Calculated properties

ordered AlP$_{0.25}$As$_{0.75}$ (Pmm2), point defect Te$_\text{As}$ (site 2 of 2), site fraction 1/12 by PET-OMat-S (machine-learned potential) → substitution energy 0.54 eV